{"formula": "metathesis reaction RuHF4 + AlH3 → RuH2F3 + AlH2F in the gas phase", "xc": "ωB97X-D3(BJ)", "remark": "a species has a lower, rearranged form; a species is a high-lying doublet, not what would really form", "ΔrS(298 K, 1 bar) [J/(mol K)]": 22.7, "reaction zero-point energy change ΔE_ZPE [kJ mol⁻¹]": 7.5}
{"formula": "a single Ti adatom at an A step (with a square microfacet) of Pd(111)", "xc": "transition-state theory on PBEsol", "remark": "the same calculation in r2SCAN+rVV10 missed its lab check on barriers; the adatom is metastable, as it's lower once it enters or rearranges the surface; the prefactor is assumed, and may be tenfold off", "exchange rate per path for step descent at 25 °C [s⁻¹]": 1.7e+08, "exchange rate per path for step descent at 100 °C [s⁻¹]": 1.3e+09, "exchange rate per path for step descent at 250 °C [s⁻¹]": 1.3e+10, "exchange rate per path for step descent at 400 °C [s⁻¹]": 4.6e+10}
{"formula": "Ce-doped MgZnO2 (Pmc2₁) with 3.12% of the Mg sites replaced by Ce (6.6×10²⁰ cm⁻³)", "case": "ordered alloy, periodic array of neutral dopants, at the undoped r2SCAN lattice, no spin-orbit coupling", "xc": "TASK on r²SCAN geometries", "remark": "not checked against measurements", "mean energy of the third-lowest majority-spin Ce f level in the conduction band (above the valence band edge) [eV]": 5.09, "bottom of the third-lowest majority-spin Ce f level in the conduction band (above the valence band edge) [eV]": 4.71, "top of the third-lowest majority-spin Ce f level in the conduction band (above the valence band edge) [eV]": 5.53, "filling of the third-lowest majority-spin Ce f level in the conduction band [%]": 0.0, "share on Ce of the third-lowest majority-spin Ce f level in the conduction band [%]": 89}
{"formula": "(111)-oriented germanium in which every top surface atom carries one H atom", "case": "etch step (*Ge)SiH2Cl + HCl(g) → *GeH + SiH2Cl2(g) (HCl breaking the last Si-Ge back bond), 1.25 nm² cell", "xc": "rev-vdW-DF2//r²SCAN+rVV10", "remark": "not checked against measurements", "adsorption energy ΔE_ads of the unreacted species (more negative = more strongly bound) [eV]": -0.22, "relative energy of the separated products (separated reactants = 0) [eV]": -0.41, "ΔE (separated reactants → adsorbed products) [eV]": -0.64, "energy required to desorb the volatile reaction product [eV]": 0.23}
{"formula": "Al(CH3)3* on Cl-precovered Rh(211), 5.6 Cl nm⁻²", "case": "1.07 nm² cell", "xc": "rev-vdW-DF2", "remark": "a bond is so stretched that an adsorbate may be little more than its pieces; an adsorbed state may be short-lived; it may split as it lands", "net Bader charge of the adsorbate [e]": 1.14, "adsorption-induced work function shift Δφ [eV]": -0.50, "largest harmonic frequency of the adsorbed species [1/cm]": 3057}
{"formula": "gas-phase proton-transfer reaction Al(CH3)(OH)2 + H2O → Al(OH)3 + CH4", "xc": "PW6B95-D3(BJ)//ωB97X-D3(BJ)", "remark": "the same calculation in ωB97M-V missed its lab check on activation energies", "singlet TS enthalpy relative to isolated reactants (T = 298 K) [kJ mol⁻¹]": -2.8}
{"formula": "bare rutile TiO2(110)", "case": "ordered monolayer of the phosphonic acid C11H26NO3P (R-PO(OH)2 → RPO3H* + H*, R = 11-aminoundecyl, H* on a surface anion), 5.23 molecules per nm², 2 per cell", "xc": "optB88-vdW on rev-vdW-DF2 geometries", "remark": "this kind of calculation missed its lab check; sensitive to the slab's thickness; such changes were mostly too negative; not every molecule is bonded to the surface; protons moved, so the layer isn't quite the equation's product", "work function shift ΔΦ on coating (vacuum-level step, excluding band bending) [eV]": -1.17}
{"formula": "second intermediate in the aqueous cleavage of the Si-O bond of Si(OH)2-O in the ring Si(OH)2O(SiH2O)3 (a cluster model of SiO2) by HF with HCl", "case": "3 further explicit waters, etchant at 1 mol/L, its parts already together, associative path; at this point: adduct", "xc": "B3LYP-D4/C-PCM", "r(Si–O_leaving) [Å]": 1.864, "length of the new Si-F bond [Å]": 1.680, "angle θ between the newly formed bond and the bond to the leaving group (LG) [deg]": 175}